Calculated properties

[DFT-PBEsol] Cr3Si-type triniobium aluminide, Zn substituting for Al, doped with 25% zinc: cell parameter a = 5.131 Å, average distance from the dopant site to its 12 nearest neighbors = 2.882 Å, relative change in volume per atom = -0.462 %
[DFT-PBEsol] hexagonal LaPt5 (space group No. 191): ΔEf = -0.70 eV atom⁻¹
[PET-OMAD-S+D3(BJ) (machine-learned potential)] rhombohedral bismuth(III) iodide, two-dimensional structure, 1-layer slab: cleavage energy Ecl = 0.35 J/m2
[DFT-PBEsol] hexagonal InVC2 (space group No. 186), (10-10) surface, 14.8 Å thin film: average nearest-neighbor distance = 1.943 Å, height difference between the highest and lowest nuclei in the film = 13.39 Å, closest atom–atom distance = 1.800 Å
[GFN1-xTB (tight binding)] triclinic TaNbW2S8 (space group No. 1): DOS within ~0.4 eV of EF = 0.597 states/eV per atom
[rev-vdW-DF2] Sn2Ge6S3Se5 (space group Pm), sheet, 2 layers (remark: doubtful: the reference from which the result counts may be unsound): valence band maximum below the vacuum level = 4.87 eV
[DFT-PBEsol] monoclinic Be12Ta (space group No. 12): DOS within ~0.4 eV of EF = 0.189 states/eV per atom
[DFT-PBEsol] hexagonal LaRu3Ge2 (space group No. 191): volume per atom = 17.2 Å3/atom
[DFT-r2SCAN] trigonal In3NPAs (space group No. 156), (11-20) surface, 6.0 Å thin film: γ_surf = 0.58 J/m2
[PW91] rhombohedral Li2TaSbO6 (space group No. 148) (remark: doubtful: it includes the strain energy of another functional's geometry): ΔEf = -2.13 eV atom⁻¹
[r2SCAN+rVV10] rhombohedral GeSb2Se2Te2 (space group No. 160), two-dimensional structure, N = 2 layers (remark: doubtful): WF = 6.09 eV
[DFT-PBE] B20 osmium monosilicide, (0 0 1) surface, 9.6 Å thin film: γ_surf = 2.65 J/m2